Crystal; Space group; Method; Mean energy of the F centre's absorption band by EOM-CCSD [eV]; Photon energy of the lowest part of the F centre's band by EOM-CCSD [eV]; Splitting of the F centre's band by EOM-CCSD [eV]
K4MgBr6 (potassium magnesium bromide); R-3c, No. 167; EOM-CCSD; 2.89; 2.517; 0.68